First-principles data

crystal & case & theory & remark & result \\
\hline
elementary step CH$_{2}$C(C)CH$_{2}$* + * → CH$_{2}$CC* + CH$_{2}$* on Al-terminated RuAl(100) & - & harmonic transition-state theory on optB88-vdW//rev-vdW-DF2 & the same calculation in rev-vdW-DF2 missed its lab check on barriers & log10(k$_{1}$/s⁻¹), forward step, T = 200 °C -9.3; log10(k$_{1}$/s⁻¹), forward step, T = 300 °C -5.3; log10(k$_{1}$/s⁻¹), forward step, T = 400 °C -2.4; log10 k$_{b}$ (s⁻¹ per site, unit coverages) at 300 °C 2.7 \\
the reaction cyclo[C(CH2CH3)(Si)CHCHCHCH]* → (EtCp)* + Si* on Si-terminated IrSi(011) (axes b < a < c) & - & harmonic transition-state theory on RPBE//rev-vdW-DF2 & - & log10(k$_{1}$/s⁻¹), forward step, T = 200 °C 6.9; log10(k$_{1}$/s⁻¹), forward step, T = 300 °C 8.0; log10(k$_{1}$/s⁻¹), forward step, T = 400 °C 8.8; log10 k$_{b}$ (s⁻¹ per site, unit coverages) at 300 °C 6.1 \\
reaction H2* → 2 H* on Al-terminated θ-CuAl2(001) precovered with 9.6 Cl per nm² & lateral cell area: 1.46 nm² & harmonic transition-state theory on RPBE//rev-vdW-DF2 & the surface itself rearranges; the layer has a lower arrangement that the search missed; the saddle has no imaginary mode on a rigid slab; may include a further rebuilding of the surface; DFT didn't follow the whole path & log10(k$_{1}$/s⁻¹), forward step, T = 200 °C -1.7; log10(k$_{1}$/s⁻¹), forward step, T = 300 °C 0.4; log10(k$_{1}$/s⁻¹), forward step, T = 400 °C 1.8; log10 k$_{b}$ (s⁻¹ per site, unit coverages) at 300 °C 2.1 \\
dissociation of adsorbed Mo(NH$_{3}$)(CO)$_{3}$ into adsorbed Mo(NH$_{2}$)(CO)$_{3}$ and H on Mo/N-terminated β-Mo$_{2}$N(001) & - & harmonic transition-state theory on RPBE//rev-vdW-DF2 & - & log10(k$_{1}$/s⁻¹), forward step, T = 200 °C 0.8; log10(k$_{1}$/s⁻¹), forward step, T = 300 °C 3.0; log10(k$_{1}$/s⁻¹), forward step, T = 400 °C 4.5; log10 k$_{b}$ (s⁻¹ per site, unit coverages) at 300 °C -0.7 \\
surface reaction HCl(ads) → Cl(ads) + H(ads) on Al/Ir-terminated IrAl(110) & - & harmonic transition-state theory on RPBE//rev-vdW-DF2 & the saddle is mainly another motion than the bond's breaking & log10(k$_{1}$/s⁻¹), forward step, T = 200 °C 10.3; log10(k$_{1}$/s⁻¹), forward step, T = 300 °C 10.6; log10(k$_{1}$/s⁻¹), forward step, T = 400 °C 10.9; log10 k$_{b}$ (s⁻¹ per site, unit coverages) at 300 °C 1.8; log10 of the reactive sticking probability at 300 °C -3.4 \\
reaction Ni(cyclo[CCHCHCHCH])(Cp)* → Ni(Cp)* + cyclo[CCHCHCHCH]* on Si-terminated NiSi2(111) & - & harmonic transition-state theory on r²SCAN+rVV10//rev-vdW-DF2 & the same calculation in rev-vdW-DF2 missed its lab check on barriers & log10(k$_{1}$/s⁻¹), forward step, T = 200 °C 9.6; log10(k$_{1}$/s⁻¹), forward step, T = 300 °C 10.0; log10(k$_{1}$/s⁻¹), forward step, T = 400 °C 10.3; log10 k$_{b}$ (s⁻¹ per site, unit coverages) at 300 °C 3.4 \\
CNH* dissociation into CN* + H* on ScSi(010) (Sc/Si termination, c < a < b setting) & - & harmonic transition-state theory on optB88-vdW//rev-vdW-DF2 & the same calculation in rev-vdW-DF2 missed its lab check on barriers & log10(k$_{1}$/s⁻¹), forward step, T = 200 °C 3.7; log10(k$_{1}$/s⁻¹), forward step, T = 300 °C 5.5; log10(k$_{1}$/s⁻¹), forward step, T = 400 °C 6.8 \\
the reaction CHNH2* → NH2* + CH* on Mo(321) & - & harmonic transition-state theory on r²SCAN+rVV10//rev-vdW-DF2 & the same calculation in rev-vdW-DF2 missed its lab check on barriers & log10(k$_{1}$/s⁻¹), forward step, T = 200 °C 8.2; log10(k$_{1}$/s⁻¹), forward step, T = 300 °C 9.1; log10(k$_{1}$/s⁻¹), forward step, T = 400 °C 9.7; log10 k$_{b}$ (s⁻¹ per site, unit coverages) at 300 °C -8.1 \\
the reaction chain-C6* → CCCCC* + C* on Al/Sc-terminated Al3Sc(111) & chain-C6: a chain of bare carbon atoms & harmonic transition-state theory on r²SCAN+rVV10//rev-vdW-DF2 & the same calculation in rev-vdW-DF2 missed its lab check on barriers; the surface itself rearranges & log10(k$_{1}$/s⁻¹), forward step, T = 200 °C -2.2; log10(k$_{1}$/s⁻¹), forward step, T = 300 °C 0.4; log10(k$_{1}$/s⁻¹), forward step, T = 400 °C 2.2 \\
the reaction acac* + CH3CH2OH* → Hacac* + CH3CH2O* on Ru(0001) & Hacac: acetylacetone (enol), acac: acetylacetonate & harmonic transition-state theory on optB88-vdW//rev-vdW-DF2 & the same calculation in rev-vdW-DF2 missed its lab check on barriers & lg(k$_{f}$/s⁻¹) at 200 °C, site-normalised, unit coverages 12.7; lg(k$_{f}$/s⁻¹) at 300 °C, site-normalised, unit coverages 12.6; lg(k$_{f}$/s⁻¹) at 400 °C, site-normalised, unit coverages 12.6; log10 k$_{b}$ (s⁻¹ per site, unit coverages) at 300 °C 11.8 \\
MoF$_{6}$* + SiCl$_{3}$* → MoF$_{5}$* + SiCl$_{3}$F* on tetragonal MoSi$_{2}$(112) (Si termination) & - & harmonic transition-state theory on r²SCAN+rVV10//rev-vdW-DF2 & the same calculation in rev-vdW-DF2 missed its lab check on barriers; the path may rise further; only an estimate, as no saddle converged; further bonds break past the saddle & lg(k$_{f}$/s⁻¹) at 200 °C, site-normalised, unit coverages 5.3; lg(k$_{f}$/s⁻¹) at 300 °C, site-normalised, unit coverages 6.3; lg(k$_{f}$/s⁻¹) at 400 °C, site-normalised, unit coverages 7.0; log10 k$_{b}$ (s⁻¹ per site, unit coverages) at 300 °C 5.8 \\
reaction Ir(EtCp)(cod)* → Ir(cyclo[C(CHCH3)CHCHCHCH])(cod)* + H* on Ir(111) precovered with 7.4 O per nm² & 1.61 nm² cell, cod: 1,5-cyclooctadiene & harmonic transition-state theory on rev-vdW-DF2 & this method missed its lab check on clean surfaces' barriers; includes a transfer of charge that depends on the cell, and is probably overstated; may be too fast, as any rise to the separated fragments isn't counted & log10(k$_{1}$/s⁻¹), forward step, T = 200 °C 0.3; log10(k$_{1}$/s⁻¹), forward step, T = 300 °C 2.5; log10(k$_{1}$/s⁻¹), forward step, T = 400 °C 4.0 \\
H-transfer step from adsorbed CH$_{3}$C(O)NCH to the Cu(111) surface, CH$_{3}$C(O)NCH* → CH$_{3}$C(O)NC* + H* & - & harmonic transition-state theory on RPBE//rev-vdW-DF2 & - & log10(k$_{1}$/s⁻¹), forward step, T = 200 °C 8.8; log10(k$_{1}$/s⁻¹), forward step, T = 300 °C 9.7; log10(k$_{1}$/s⁻¹), forward step, T = 400 °C 10.4; log10 k$_{b}$ (s⁻¹ per site, unit coverages) at 300 °C 6.9 \\
H atom transfer from adsorbed SiH$_{2}$Br to the Si-terminated C54-TiSi$_{2}$(111) surface, leaving SiHBr* & - & harmonic transition-state theory on optB88-vdW//rev-vdW-DF2 & the same calculation in rev-vdW-DF2 missed its lab check on barriers & log10(k$_{1}$/s⁻¹), forward step, T = 200 °C 10.1; log10(k$_{1}$/s⁻¹), forward step, T = 300 °C 10.5; log10(k$_{1}$/s⁻¹), forward step, T = 400 °C 10.8; log10 k$_{b}$ (s⁻¹ per site, unit coverages) at 300 °C 9.1 \\
the reaction CCHCHCHCO* → CCHCHCHC* + O* on Rh(111) precovered with 7.9 O per nm² & 1.01 nm² cell & harmonic transition-state theory on RPBE//rev-vdW-DF2 & the layer rearranges into a higher form than its reference, and a lower one may exist; the barrier may be too high, as the path starts above the reactants' lowest state; the search may have missed a lower arrangement of the layer & log10(k$_{1}$/s⁻¹), forward step, T = 200 °C -6.6; log10(k$_{1}$/s⁻¹), forward step, T = 300 °C -3.2; log10(k$_{1}$/s⁻¹), forward step, T = 400 °C -0.7; log10 k$_{b}$ (s⁻¹ per site, unit coverages) at 300 °C 2.3 \\
the reaction TiNBr3* → TiBr3* + N* on N/Ti-terminated TiN(100) & - & harmonic transition-state theory on rev-vdW-DF2 & this method missed its lab check on barriers; the saddle has no imaginary mode on a rigid slab & log10(k$_{1}$/s⁻¹), forward step, T = 200 °C -13.3; log10(k$_{1}$/s⁻¹), forward step, T = 300 °C -8.8; log10(k$_{1}$/s⁻¹), forward step, T = 400 °C -5.5; log10 k$_{b}$ (s⁻¹ per site, unit coverages) at 300 °C 11.9 \\